Computed values

compound & case & method & remark & result \\
\hline
a-InGaZnO₄ (cooling rate 270 K/ps) & In atom (bonded to 5 O; 3.35 Å from the defect) at an O vacancy holding one H (charge +1; as H on metal; the missing O was bonded to 2 In and 2 Zn; nearest metals In at 1.9 Å, In at 2.4 Å, Zn at 2.8 Å, Zn at 2.8 Å and Zn at 3.0 Å) & HSE06 on r2SCAN geometries & such values missed their lab check, which had only other elements; a learned potential made the glass & C_Q (e²qQ/h) of ¹¹⁵In -269 MHz \\
In-Zn-O in the amorphous phase (In:Zn at. ratio 2:1) & In atom (bonded to 4 O and 1 H; to 5 O without the defect; 2.14 Å from the defect) at an O vacancy holding two H (charge +2; as one H on metal and a hydroxyl; the missing O was bonded to 4 In; nearest metals In at 2.1 Å, In at 2.2 Å, In at 2.7 Å, In at 3.1 Å and In at 3.5 Å) & r2SCAN meta-GGA & such values missed their lab check, which had only other elements; a learned potential made the glass & C_Q (e²qQ/h) of ¹¹⁵In -171 MHz; asymmetry ηQ of the quadrupole coupling tensor 0.23 \\
a-InGaZnO (In:Ga:Zn = 1:3:6) & In atom (bonded to 5 O; 2.89 Å from the defect) at an O vacancy holding two H (charge 0; as two H on metals; the missing O was bonded to 1 Ga and 3 Zn; nearest metals Zn at 2.0 Å, Zn at 2.1 Å, Ga at 2.6 Å, Zn at 2.8 Å and Zn at 3.3 Å) & LAK on r2SCAN geometries & such values missed their lab check, which had only other elements; a learned potential made the glass & C_Q (e²qQ/h) of ¹¹⁵In -234 MHz \\
a-InGaZnO (In:Ga:Zn = 3:1:1) & In atom (bonded to 5 O; 2.19 Å from the defect) at an O vacancy (charge +2; the missing O was bonded to 2 In and 1 Ga; nearest metals Ga at 1.9 Å, In at 2.2 Å, In at 2.2 Å, In at 3.4 Å and In at 3.8 Å) & HSE06 on r2SCAN geometries & such values missed their lab check, which had only other elements; a learned potential made the glass; includes a lasting rearrangement of the glass & C_Q (e²qQ/h) of ¹¹⁵In -101 MHz \\
In-Zn-O in the amorphous phase (In:Zn at. ratio 5:1) & In atom (bonded to 6 O at 2.17 to 2.29 Å), no defects, quench #2 & r2SCAN with semicore states & such values missed their lab check, which had only other elements; a learned potential made the glass & C_Q (e²qQ/h) of ¹¹⁵In -169 MHz \\
amorphous In-Ga oxide (In:Ga = 1:1) & In atom (with a share of the trapped electrons; neighbours O at 2.07, 2.21, 2.31 and 2.58 Å; nearest metal Ga at 2.70 Å; 2.06 Å from the defect) at an O vacancy holding one H (charge -1; as H on metal; the missing O was bonded to 4 In; nearest metals In at 2.1 Å, In at 2.3 Å, In at 2.3 Å, In at 2.6 Å and Ga at 3.1 Å) & LAK on r2SCAN geometries & such values missed their lab check, which had only other elements; a learned potential made the glass; it may ionize in a larger cell; metals trap two of the electrons, and in HSE06 such forms are almost never as stable as charge +1 & C_Q (e²qQ/h) of ¹¹⁵In -368 MHz; asymmetry ηQ of the quadrupole coupling tensor 0.07 \\
a-InGaZnO (In:Ga:Zn = 3:1:2) & In atom (neighbours O at 2.11, 2.14, 2.15, 2.22, 2.31 and 2.44 Å; nearest metal Ga at 3.03 Å; 2.78 Å from the defect) at interstitial H (charge +1; as a hydroxyl; nearest metals In at 2.6 Å, In at 2.7 Å, In at 2.8 Å, Ga at 2.8 Å and In at 2.9 Å) & HSE06 on r2SCAN geometries & such values missed their lab check, which had only other elements; a learned potential made the glass & C_Q (e²qQ/h) of ¹¹⁵In -251 MHz; asymmetry ηQ of the quadrupole coupling tensor 0.17 \\
In-Zn-O in the amorphous phase (In:Zn at. ratio 1:2) & In atom (bonded to 6 O; 2.47 Å from the defect) at interstitial H (charge -1; as H on metal; nearest metals Zn at 1.6 Å, In at 2.3 Å, In at 2.5 Å, Zn at 2.8 Å and In at 3.1 Å) & HSE06 on r2SCAN geometries & such values missed their lab check, which had only other elements; a learned potential made the glass; the structure isn't a minimum in HSE06; usually not the lowest form at this charge; includes a lasting rearrangement of the glass & C_Q (e²qQ/h) of ¹¹⁵In 168 MHz \\
a-InGaZnO (In:Ga:Zn = 4:1:1) & In atom (bonded to 5 O; to 6 O without the defect; 2.22 Å from the defect) at an O vacancy (charge +2; the missing O was bonded to 3 In and 1 Ga; nearest metals In at 2.2 Å, In at 2.4 Å, Ga at 2.6 Å, In at 2.8 Å and In at 3.8 Å) & r2SCAN meta-GGA & such values missed their lab check, which had only other elements; a learned potential made the glass; the sign means little, as η is near 1 & C_Q (e²qQ/h) of ¹¹⁵In 132 MHz; asymmetry ηQ of the quadrupole coupling tensor 0.96 \\
In-Ga-O in the amorphous phase (In:Ga at. ratio 3:1) & In atom (bonded to 5 O; 3.45 Å from the defect) (the lower in coupling of 2 such) at an O vacancy holding one H (charge -1; as H on metal; the missing O was bonded to 2 In and 1 Ga; nearest metals In at 2.0 Å, In at 2.0 Å, In at 3.4 Å, In at 3.4 Å and In at 3.5 Å) & r2SCAN meta-GGA & such values missed their lab check, which had only other elements; a learned potential made the glass; metals trap two of the electrons, and in HSE06 such forms are almost never as stable as charge +1; the sign means little, as η is near 1 & C_Q (e²qQ/h) of ¹¹⁵In -190 MHz; asymmetry ηQ of the quadrupole coupling tensor 0.98 \\
a-InGaZnO (In:Ga:Zn = 4:2:3) & In atom (bonded to 4 O and 1 H; to 5 O without the defect; 2.09 Å from the defect) at an O vacancy holding two H (charge 0; as two H on metals; the missing O was bonded to 2 In and 2 Ga; nearest metals Ga at 1.7 Å, Ga at 2.2 Å, In at 2.4 Å, In at 2.4 Å and Zn at 3.6 Å) & r2SCAN meta-GGA & such values missed their lab check, which had only other elements; a learned potential made the glass & C_Q (e²qQ/h) of ¹¹⁵In -71 MHz; asymmetry ηQ of the quadrupole coupling tensor 0.16 \\
a-InGaZnO (In:Ga:Zn = 2:1:1) & In atom (bonded to 5 O; to 6 O without the defect; 3.25 Å from the defect) at interstitial H (charge -1; as H on metal; nearest metals In at 1.7 Å, In at 2.1 Å, Zn at 2.5 Å, In at 3.2 Å and In at 3.4 Å) & LAK on r2SCAN geometries & such values missed their lab check, which had only other elements; a learned potential made the glass; usually not the lowest form at this charge; includes a lasting rearrangement of the glass & C_Q (e²qQ/h) of ¹¹⁵In -111 MHz \\
amorphous In-Ga-Zn oxide (In:Ga:Zn = 5:1:6) & In atom (bonded to 5 O; 3.47 Å from the defect) at interstitial H (charge -1; as a hydroxyl; nearest metals In at 2.2 Å, Zn at 2.4 Å, Zn at 2.5 Å, In at 2.5 Å and In at 2.9 Å) & r2SCAN meta-GGA & such values missed their lab check, which had only other elements; a learned potential made the glass; metals trap two of the electrons, and in HSE06 such forms are almost never as stable as charge +1; includes a lasting rearrangement of the glass & C_Q (e²qQ/h) of ¹¹⁵In 100 MHz; asymmetry ηQ of the quadrupole coupling tensor 0.46 \\
In₂O₃ in the amorphous state & In atom (bonded to 6 O; 3.99 Å from the defect) at an O vacancy holding one H (charge +1; as H on metal; the missing O was bonded to 4 In; nearest metals In at 1.8 Å, In at 2.6 Å, In at 2.6 Å, In at 3.6 Å and In at 3.6 Å) & r2SCAN meta-GGA & such values missed their lab check, which had only other elements; a learned potential made the glass; includes a lasting rearrangement of the glass & C_Q (e²qQ/h) of ¹¹⁵In 121 MHz; asymmetry ηQ of the quadrupole coupling tensor 0.17 \\
a-InGaZnO (In:Ga:Zn = 2:3:1) & In atom (bonded to 6 O; 3.02 Å from the defect) at interstitial H (charge -1; as H on metal; nearest metals Ga at 1.6 Å, Zn at 1.7 Å, Ga at 2.5 Å, Ga at 3.0 Å and In at 3.0 Å) & HSE06 on r2SCAN geometries & such values missed their lab check, which had only other elements; a learned potential made the glass; usually not the lowest form at this charge; includes a lasting rearrangement of the glass & C_Q (e²qQ/h) of ¹¹⁵In -161 MHz \\
amorphous In-Ga-Zn oxide (In:Ga:Zn = 5:1:3) & In atom (bonded to 6 O; 3.88 Å from the defect) at an O vacancy (charge +2; the missing O was bonded to 2 In and 1 Zn; nearest metals Zn at 2.2 Å, In at 2.3 Å, In at 2.7 Å, Zn at 3.2 Å and In at 3.3 Å) & HSE06 on r2SCAN geometries & such values missed their lab check, which had only other elements; a learned potential made the glass & C_Q (e²qQ/h) of ¹¹⁵In 232 MHz \\